Simulation summary

PbTi₂Si₂O(PO₄)₆ in No. 148; r²SCAN+U+rVV10; magnetic moment per atom: 0.00 μ_B/atom